{"compound": "cubic In2O3", "system": "Ti_In-C_O complex, charge +1, on the In site with 6 O at 2.13 to 2.23 Å, atom: Ti with 1 C at 1.94 Å and 5 O at 2.00 to 2.10 Å, part of the defect", "method": "r2SCAN ΔSCF", "remark": "such values missed their lab check, which had only other elements", "initial-state contribution to the Ti 2p core-level shift relative to substitutional Ti on the In site in charge state +1 [eV]": -1.47}